Simulation summary

Within HSE06, the (0001) facet of PdCu$_3$ [P6$_3$/mmc] (film thickness 8.4 Å) (remark: doubtful) is found to have a near-Fermi-level density of states (DOS, window half-width ≈ 0.2 eV) of 0.241 states/eV per atom.

Within HSEsol, the (10$\bar{1}$0) facet of BaPd$_2$Ga [P6$_3$/mmc] (film thickness 7.6 Å) (remark: doubtful) is found to have a near-Fermi-level density of states (DOS, window half-width ≈ 0.2 eV) of 0.528 states/eV per atom.

The (100) surface of Y5SnSe4 [I4/m] (18.3 Å film) was studied in HISS (remark: doubtful), where its near-Fermi-level density of states (DOS, window half-width ≈ 0.2 eV) equals 0.293 states/eV per atom.

The (010) facet of ZrTiN [C2/m] (film thickness 4.7 Å) was studied in PBEsol, where its near-Fermi-level density of states (DOS, window half-width ≈ 0.2 eV) equals 0.736 states/eV per atom.

Within EV93, CaZn$_2$GaAl [I$\bar{4}$m2] is found to have a near-Fermi-level density of states (DOS, window half-width ≈ 0.2 eV) of 0.337 states/eV per atom.

Within GAM, the (100) facet of Pd$_3$AuIn [Cmcm] (film thickness 9.2 Å) is found to have a near-Fermi-level density of states (DOS, window half-width ≈ 0.2 eV) of 0.468 states/eV per atom.

Nb5Mo4Al [P4/mmm] was studied in HSE06, where its near-Fermi-level density of states (DOS, window half-width ≈ 0.2 eV) equals 0.419 states/eV per atom.

Within v2-sregTM, the (100) facet of YPt$_2$Si [Pnma] (film thickness 7.3 Å) is found to have a near-Fermi-level density of states (DOS, window half-width ≈ 0.2 eV) of 0.709 states/eV per atom.

MnSi$_2$ [I4/mmm] was studied in r2SCAN, where its near-Fermi-level density of states (DOS, window half-width ≈ 0.2 eV) equals 0.208 states/eV per atom, its Fermi velocity averaged over the Fermi surface equals 4.845 10⁵ m/s, its spin polarisation of the electronic states near the Fermi level equals 84.53 %, its VRH shear modulus G equals 141.2 GPa, its Young's modulus E in the Hill approximation equals 344.2 GPa and its stiffness matrix element C11 equals 295.1 GPa.

The (100) facet of Ta$_4$CS$_5$ [C2/m] (film thickness 14.6 Å) was studied in r2SCAN, where its near-Fermi-level density of states (DOS, window half-width ≈ 0.2 eV) equals 0.244 states/eV per atom.

Within HSEsol+SOC, a (100) film of TaWMo (about 13 Å thick, with Ti for the outermost Mo) is found to have a near-Fermi-level density of states (DOS, window half-width ≈ 0.2 eV) of 0.606 states/eV per atom.

The (100) facet of TaW$_2$Mo$_8$ [C2/m] (film thickness 11.2 Å) was studied in r²SCAN+SOC, where its near-Fermi-level density of states (DOS, window half-width ≈ 0.2 eV) equals 0.701 states/eV per atom.